DFT results

tetragonal (P42/nmc) ZrO2 with Sc on 6.25% of the cation sites and compensating vacancies on 1.56% of the O sites, clamped to the polar phase's (001) plane at -1% biaxial strain, in its own lowest orientation, one quasi-random Zr30Sc2O63 cell by r²SCAN (remark: not checked against measurements) => mean optical permittivity 5.03
C in Fd-3m, recoiling C atom, bonded to 4 C, 184-atom cell at 0 K, kicked along [-1 0.19 0], 47° from pointing at a bonded neighbour, on a line that passes 0.7 Å from the C atom 3.5 Å ahead, one trajectory after a recoil of 35.7 eV by HSE06 on r2SCAN geometries (remark: not checked against measurements; run without spin, though a magnetic state lies lower) => energy stored in the relaxed damage 19.54 eV